SiCl3N(CH3)2 adsorbed on Si-terminated HfSi(210) (axes b < c < a) | r2SCAN+rVV10//rev-vdW-DF2 (remark: the same calculation in rev-vdW-DF2 missed its lab check) | adsorption energy (negative if bound) -0.99 eV | formation energy (against CH4(g), NH3(g), SiH4(g), HCl(g) and H2(g)) -2.00 eV
AlH(N(CH3)2)2 adsorbed on Al/Ru-terminated RuAl(110) | rev-vdW-DF2 (remark: this method missed its lab check) | adsorption energy (negative if bound) -3.48 eV | formation energy (against Al(s), CH4(g), NH3(g) and H2(g)) 0.17 eV
Ni(iPr-dad)2 adsorbed on Al-terminated Ni2Al3(10-11), iPr-dad: 1,4-diisopropyl-1,4-diazabutadiene | optB88-vdW//rev-vdW-DF2 (remark: the same calculation in rev-vdW-DF2 missed its lab check) | adsorption energy (negative if bound) -2.77 eV | formation energy (against Ni(s), CH4(g), NH3(g) and H2(g)) 12.64 eV
iPrOH adsorbed on Si(100)-(2×1), with one F on each dimer atom, coverage 0.85 per nm², intact | RPBE-D3//r2SCAN+rVV10 (remark: not checked against measurements) | adsorption energy (negative if bound) -0.48 eV
SiH4 on Ru/Si-terminated RuSi(110) (CsCl type) with 7.2 Cl/nm² precoverage, periodic surface cell of 0.97 square nanometres | r2SCAN+rVV10//rev-vdW-DF2 (remark: the same calculation in rev-vdW-DF2 missed its lab check on clean surfaces; the surface itself rearranges; the layer rearranges into a higher form than its reference, and a lower one may exist) | adsorption energy (negative if bound) -0.94 eV
B2H6 on F-functionalized α-cristobalite SiO2(101) (4.9 F per nm²), undissociated, 0.61 molecules/nm² | RPBE-D3//r2SCAN+rVV10 (remark: not checked against measurements) | adsorption energy (negative if bound) -0.23 eV
SiH3CH3 adsorbed on (112)-oriented, Si-terminated tetragonal MoSi2 after prior adsorption of 5.6 I atoms/nm², periodic surface cell of 1.24 square nanometres | RPBE//rev-vdW-DF2 (remark: the same calculation in rev-vdW-DF2 missed its lab check on clean surfaces; the surface itself rearranges; the search may have missed a lower arrangement of the layer) | adsorption energy (negative if bound) 0.27 eV | change in adsorption energy from the clean surface (positive if weaker) 0.13 eV
AlH3(N(CH3)3) adsorbed on Al/Ir-terminated IrAl(110) precovered with 15.6 Ir per nm², 1.02 nm² cell | RPBE//rev-vdW-DF2 (remark: the same calculation in rev-vdW-DF2 missed its lab check on clean surfaces; a bond is so stretched that an adsorbate may be little more than its pieces; an adsorbed state may be short-lived; it may split as it lands) | adsorption energy (negative if bound) -2.92 eV
SiHCl3 adsorbate on the NiSi(111) slab with mixed Ni–Si termination and a pre-existing adlayer of 2.6 PF3 units per nm², periodic surface cell of 1.16 square nanometres | r2SCAN+rVV10//rev-vdW-DF2 (remark: the same calculation in rev-vdW-DF2 missed its lab check on clean surfaces) | adsorption energy (negative if bound) -0.40 eV | change in adsorption energy from the clean surface (positive if weaker) 0.03 eV
Cl adatom on Si-terminated tetragonal WSi2(112) at an initial F coverage of 9.6 nm⁻², periodic surface cell of 1.24 square nanometres | RPBE//rev-vdW-DF2 (remark: the same calculation in rev-vdW-DF2 missed its lab check on clean surfaces; the surface itself rearranges; the layer rearranges into a higher form than its reference, and a lower one may exist; may include a further rebuilding of the surface) | adsorption energy (negative if bound) -2.75 eV | change in adsorption energy from the clean surface (positive if weaker) 0.74 eV
WF6 adsorbed on GaN(10-10), with one F on each top Ga and one H on each top N, coverage 1.01 per nm², intact | HSE06-D3//r2SCAN+rVV10 (remark: not checked against measurements) | adsorption energy (negative if bound) -0.51 eV
MoOCl4 adsorbed on Si-terminated Mo3Si(110) precovered with 5.9 CH3 per nm², 1.35 nm² cell | RPBE//rev-vdW-DF2 (remark: the same calculation in rev-vdW-DF2 missed its lab check on clean surfaces; the layer rearranges into a higher form than its reference, and a lower one may exist) | adsorption energy (negative if bound) 0.56 eV | change in adsorption energy from the clean surface (positive if weaker) 2.20 eV
ZrCl4 adsorbed on fluorinated anatase TiO2(001), with 4.7 terminal F per nm², coverage 0.78 per nm², intact | ωB97M-V//r2SCAN+rVV10 (remark: not checked against measurements; the real surface's reconstruction is left out) | adsorption energy (negative if bound) -2.32 eV
SiH2Cl2 adsorbed on the clean m-WO3(001) surface, undissociated, 0.92 molecules/nm² | ωB97M-V//r2SCAN+rVV10 (remark: not checked against measurements; at best metastable, as a reacted form is lower in r2SCAN+rVV10) | adsorption energy (negative if bound) -0.64 eV
MoH2(EtCp)2 adsorbed on Mo(110) precovered with 9.1 O per nm², 1.75 nm² cell | rev-vdW-DF2 (remark: this method missed its lab check on clean surfaces; an adsorbate's ring lies on the surface, and has nearly left its metal) | adsorption energy (negative if bound) -3.55 eV
O3 adsorbed on the Ir(211) surface with 1.6 preadsorbed acetylacetonate ligands per nm², 1.82 nm² cell, acac: acetylacetonate | RPBE//rev-vdW-DF2 (remark: the same calculation in rev-vdW-DF2 missed its lab check on clean surfaces; includes a transfer of charge that depends on the cell, and is probably overstated; an adsorbed state may be short-lived; only a state on top of the layer, and a chemisorbed one may have been missed; it may split as it lands; the layer has a lower arrangement that the search missed; the search may have missed a lower arrangement of the layer) | adsorption energy (negative if bound) -0.67 eV